Calculated properties

Calculations on the gas-phase dissociative ionization e⁻ + Al(C5Me5) → Al + C5Me5⁺ + 2 e⁻ with B2GP-PLYP-D3(BJ)//ωB97X-D3(BJ) (remark: not checked against measurements) yield a 0 K thermochemical threshold energy of 10.56 eV.
Calculations on the gas-phase ion-pair dissociation e⁻ + BOI → BO⁻ + I⁺ + e⁻ with CCSD(T)//ωB97X-D3(BJ) (remark: not checked against measurements) yield a 0 K thermochemical threshold energy of 11.25 eV.
Calculations on the gas-phase dissociative electron attachment e⁻ + RuCpEt(CO)2 → RuCp(CO)2⁻ + C2H5 with B2GP-PLYP-D3(BJ)//ωB97X-D3(BJ) (remark: not checked against measurements) yield a 0 K thermochemical threshold energy of 0.20 eV.
With PBE0-D3(BJ)//ωB97X-D3(BJ), we obtain for the gas-phase ion-pair formation e⁻ + SiH3Ph → SiH3⁻ + Ph⁺ + e⁻ (remark: not checked against measurements) a 0 K thermochemical threshold energy of 10.92 eV.
With r2SCAN-D4//ωB97X-D3(BJ), we obtain for the gas-phase dissociative electron attachment e⁻ + CF3C≡CF → CF3CC + F⁻ (parent molecule: tetrafluoropropyne) (remark: not checked against measurements) a 0 K thermochemical threshold energy of 2.33 eV.
Calculations on the gas-phase ion-pair formation e⁻ + InH(NEt2) → InH⁻ + NEt2⁺ (rearranged) + e⁻ with ωB97M-V//ωB97X-D3(BJ) (remark: not checked against measurements) yield a 0 K thermochemical threshold energy of 5.87 eV.
Calculations on the gas-phase ion-pair formation e⁻ + RuOF → RuF⁺ + O⁻ + e⁻ with r2SCAN-D4//ωB97X-D3(BJ) (remark: not checked against measurements; a ground state's spin is unsure) yield a 0 K thermochemical threshold energy of 12.03 eV.
Calculations on the gas-phase dissociative ionization e⁻ + MeOH → CH2OH⁺ + H + 2 e⁻ (parent molecule: methanol) with B2GP-PLYP-D3(BJ)//ωB97X-D3(BJ) (remark: this method's mean absolute error is over its lab check's limit) yield a 0 K thermochemical threshold energy of 11.50 eV.
With CCSD(T)//ωB97X-D3(BJ), we obtain for the gas-phase dissociative electron attachment e⁻ + Si(vinyl)3 → Si(vinyl)2 + C2H3⁻ (remark: not checked against measurements) a 0 K thermochemical threshold energy of 2.27 eV.
Calculations on the gas-phase dissociative electron attachment e⁻ + Ir(Me-amd)(CO) → Ir(CO) + Me-amd⁻ (Me-amd: N,N'-dimethylacetamidinato) with B2GP-PLYP-D3(BJ)//ωB97X-D3(BJ) (remark: not checked against measurements) yield a 0 K thermochemical threshold energy of 2.00 eV.
With r2SCAN-D4//ωB97X-D3(BJ), we obtain for the dissociative (e,2e) reaction of gas-phase SbOBr2 leading to neutral SbBr2 and the O⁺ ion (remark: not checked against measurements) a 0 K thermochemical threshold energy of 16.80 eV.
Calculations on the gas-phase reaction e + SiF(SH) → SH⁺ + SiF + 2e with B2GP-PLYP-D3(BJ)//ωB97X-D3(BJ) (remark: not checked against measurements) yield a 0 K thermochemical threshold energy of 13.97 eV.